{"formula": "elementary step Ru(CH₂CHCH)* + * → Ru* + CH₂CHCH* on Ru(0001)", "xc": "RPBE//rev-vdW-DF2", "remark": "this method puts whole depositions too far uphill", "reaction energy (each species adsorbed separately) [eV]": 0.01}
{"formula": "non-crystalline SiC hydrogenated to 42 at.% H (cell formula Si₄₀C₄₄H₆₀)", "case": "reaction Si-CH3 + NH3 → Si-NH2 + CH4 of one molecule with one Si-CH3 bond, mean over 3 typical bonds", "xc": "r²SCAN on r²SCAN+rVV10 geometries", "remark": "the same calculation in r2SCAN+rVV10 missed its lab check on reaction energies; the glass is a bond-switching model", "reaction energy (from the free gas and the empty glass, with the by-product removed to the gas, negative if favourable) [eV]": -0.79}
{"formula": "CH₃CHCH_ad → CH₃CCH_ad + H_ad on RhSi(011) (MnP-type, Si-terminated, axes b < a < c)", "xc": "RPBE//rev-vdW-DF2", "remark": "not checked against measurements", "reaction energy (each species adsorbed separately) [eV]": 0.44}
{"formula": "SiHF(ads) → SiH(ads) + F(ads) on the Mo(110) surface", "xc": "r²SCAN+rVV10//rev-vdW-DF2", "remark": "not checked against measurements", "reaction energy (each species adsorbed separately) [eV]": 0.07}
{"formula": "amorphous HfO₂ surface bearing 6.7 OH groups per nm²", "case": "reaction O-H* + MoO2Cl2 → O-MoO2Cl* + HCl at a full inhibitor layer of acetylacetone (enol) (bound by Hacac + OH* → C5H7O2* + H2O; 3.3 per nm²), less one molecule per cell,, 1.19 nm² cell", "xc": "rev-vdW-DF2//r²SCAN+rVV10", "remark": "not checked against measurements; one patch of a glass that a learned potential made", "reaction energy (from the separated reactants to the separated products) [eV]": -0.08}
{"formula": "β-Si3N4(0001) with 6.0 NH2 and 6.0 NH per nm²", "case": "reaction N-H* + N-Hf(NMe2)3* → (N)2Hf(NMe2)2* + HNMe2 (later ligand exchange; following N-H* + Hf(NMe2)4 → N-Hf(NMe2)3* + HNMe2; the grafted Hf is bonded to one NH and one NH2 of the surface), 1.50 nm² cell", "xc": "rev-vdW-DF2//r²SCAN+rVV10", "remark": "not checked against measurements", "reaction energy (to the separated products) [eV]": 0.71, "reaction energy (to the separated products, at the best site found) [eV]": 0.30, "reaction energy (to the adsorbed products, before desorption) [eV]": 0.04, "desorption energy of the gaseous product [eV]": 0.67}
{"formula": "vitreous MgSiO₃", "case": "reaction Mg-O + H2O → Mg-OH + H-O of one molecule with one Mg-O bond, at one 1.99 Å bond picked as typical, with the attacked Mg bonded to 5 O, and the leaving O to 1 Si and 2 Mg at angles of 121° and 145° to the bond", "xc": "r²SCAN on r²SCAN+rVV10 geometries", "remark": "the same calculation in r2SCAN+rVV10 missed its lab check on reaction energies; a learned potential made the glass; other bonds change too; the search is unsure in glasses with a metal; the attacked bond doesn't fully break; the product is barely a minimum", "reaction energy (from the free gas and the empty glass, negative if favourable) [eV]": 0.67}
{"formula": "*SiH₂N(CH₃)₂ → *N(CH₃)₂ + *SiH₂ on the Si-terminated (111) facet of C54-TiSi₂", "xc": "rev-vdW-DF2", "remark": "not checked against measurements", "reaction energy (each species adsorbed separately) [eV]": 0.28}